Simulation summary

a-InGaZnO4, In atom (bonded to 5 O at 2.08 to 2.21 Å), defect-free, quenched sample 7 | r2SCAN with semicore states (remark: such values missed their lab check, which had only other elements; a learned potential made the glass) | quadrupole coupling C_Q of ¹¹⁵In: 322 MHz